GGA-PBEsol predicts that the (101̄1) facet of Ce₂SeF₄ in R3̄m (3.5 Å film) has a maximum local spin moment of 0.851 μ_B. HSE gives a substitutional Mn impurity at the Hf site (Mn_Hf) in cotunnite hafnium dioxide in Pnma (1 in 8) (remark: doubtful: differences from other cells or methods may come from unequal k-meshes, smearings or other settings) a maximum local spin moment of 2.805 μ_B. r²SCAN predicts that Mn3Al9Si in P63/mmc (remark: doubtful: the moment doesn't fit the electron count, so bands are partly filled on this k-mesh) has a maximum local spin moment of 1.983 μ_B. LDA predicts that a neutral native Cd interstitial (Cdᵢ) in CdHg₂SeTe₂ in Cm (36-atom cell) has a maximum local spin moment of 0.000 μ_B. HISS predicts that the (112̄0) facet of BaMoF₆ in R3̄m (3.7 Å film) has a maximum local spin moment of 1.298 μ_B. PBEsol+SOC gives Rb₂CuF₅ in P4/mmm a maximum local spin moment of 0.882 μ_B and a magnitude of the largest atomic orbital magnetic moment of 0.082 μ_B. rVV10 predicts that an isolated sheet of FeGeOSe in Pca2₁ (1 layer) (remark: not the ground state) has a maximum local spin moment of 3.248 μ_B. GGA-PBEsol gives the (100) facet of PuRu₂Si₂ in I4/mmm (4.1 Å film) (remark: doubtful: the result may have an error that comes from the set-up or the analysis) a maximum local spin moment of 4.875 μ_B. HISS gives a (100)-oriented film of In₈Se (about 11 Å thick, with Fe for the outermost In) a maximum local spin moment of 3.312 μ_B. GGA-PBEsol gives Li₂UBr₆ in C2/m a maximum local spin moment of 1.919 μ_B. HISS gives a (010) film of Co5Pt6Cu (about 11 Å thick ({110} on the underlying tetragonal axes), with Ni for the outermost Co) (remark: doubtful: the cells may be in different spin or electronic states, so their differences needn't come from the stated change) a maximum local spin moment of 2.509 μ_B. r²SCAN gives CaCr₂O₆ in C2/m a maximum local spin moment of 1.081 μ_B.